First-principles data

## WPd4Au intermetallic (Pmmm, No. 47), (110) facet, 6.8 Å thin film
r²SCAN results
work function φ: 5.09 eV

## Ti2CoZn intermetallic (P4/mmm, No. 123), (110) facet, 4.2 Å thin film
r²SCAN+rVV10 results
work function φ: 4.35 eV

## SrZnSn2 intermetallic (P21/m, No. 11), (010) facet, 13.5 Å thin film
HSE06 results
work function φ: 3.78 eV

## Ag8Cu (P-31m), (0001) surface, 6.9 Å film
LDA results
remark: doubtful
work function φ: 4.96 eV

## lithium calcium germanide Li2CaGe (Fm-3m, No. 225), (110) facet, 13.9 Å thin film
PBEsol results
remark: doubtful
work function φ: 2.86 eV

## SrCaAuAg intermetallic, (110) thin film, ~8 Å thick, outermost Ag replaced by Cu
HISS results
remark: doubtful
work function φ: 2.59 eV

## Y5RuIr4 intermetallic (P4/mmm, No. 123), (110) facet, 9.6 Å thin film
HSE06 results
work function φ: 3.64 eV

## Hf5CN4 (C2/m), (100) surface, 18.5 Å film
HSEsol results
work function φ: 3.94 eV

## LaYRuCu (F-43m), (110) surface, 4.9 Å film
WC results
work function φ: 1.98 eV

## BaCuSnSb (Cmcm), (001) surface, 12.0 Å film
HSE06 results
work function φ: 3.50 eV

## ordered Cs0.75Na0.25Te (010) (Immm, No. 71), 9.7 Å thin film
HISS+SOC results
work function φ: 3.65 eV

## vanadium molybdenum silicide V3Mo3Si2 (R32, No. 155), (10-10) facet, 7.8 Å thin film
HSE06 results
work function φ: 4.16 eV

## CsRbO2Cl (010) (Cm, No. 8), 4.9 Å thin film
r²SCAN results
work function φ: 4.14 eV

## CdIn2GeAs4 (I-42m), (100) surface, 15.1 Å film
PBEsol results
work function φ: 4.01 eV

## NiAu6Cu5 intermetallic (Immm, No. 71), (001) facet, 11.9 Å thin film
LDA results
work function φ: 5.24 eV

## IrCu3Al6 intermetallic, (11-20) thin film, ~8 Å thick, outermost Al replaced by Co
HISS results
remark: doubtful
work function φ: 4.40 eV

## scandium cobalt tin germanide ScCo4Sn2Ge4 (I-42m, No. 121), (001) facet, 8.3 Å thin film
HSE06 results
remark: doubtful
work function φ: 4.82 eV

## CaAg3In intermetallic (I4mm, No. 107), (100) facet, 4.1 Å thin film
r²SCAN+SOC results
work function φ: 3.50 eV

## ScAu5 intermetallic (P-62m, No. 189), (10-10) facet, 17.3 Å thin film
HISS results
work function φ: 4.58 eV

## HfTaSi (I4/mmm), (001) surface, 14.5 Å film
r²SCAN+rVV10 results
work function φ: 3.35 eV

## hcp Sn (10-11) (P63/mmc, No. 194), 10.2 Å thin film
HSE06 results
work function φ: 4.19 eV
experimental value: Sn (phase not stated): work function 4.42 eV (relatively uncertain value, contact potential difference)

## Ag8Ga intermetallic (I4/mmm, No. 139), (110) facet, 12.1 Å thin film
r²SCAN results
work function φ: 4.13 eV

## Mg2Rh intermetallic, (110) thin film, ~11 Å thick, outermost Mg replaced by Ti
rMS-RPBEl results
work function φ: 4.16 eV

## NiAuSnBi intermetallic (P3m1, No. 156), (11-20) facet, 4.2 Å thin film
PBEsol results
remark: doubtful
work function φ: 4.08 eV